Computed values

1. barium ruthenium oxide (Ba$_5$Ru$_2$O$_{10}$) (C222$_1$, orthorhombic): r²SCAN shifted to the HSE06 gap refractive index n$_a$ at 589 nm 2.31, refractive index for 589 nm light polarised parallel to the b-axis 2.29, c-axis refractive index at 589 nm 2.45